Computed values

Compound & Symmetry & Theory & Result \\
\hline
Pt2PdMnO6 & Cccm & r2SCAN+U & computed band gap 0.0 eV \\
Hg2NbSbO6 & C2 & an independent-particle absorption spectrum (r2SCAN, shifted to HSE06's gap) & computed height of the onset of absorption above the band gap 0.16 eV; birefringence at 589 nm 0.392; refractive index at 589 nm 2.15 \\
Li5Ge3 & P6_3/mcm & r2SCAN & width of the hyperbolic range of photon energy 0.00 eV; chroma C* 2; lightness L* 82; redness a* -1; yellowness b* 1; least plasma energy over polarisations 2.50 eV \\
(SF3)(BF4) & P213 & HSE06 & computed band gap 8.1 eV \\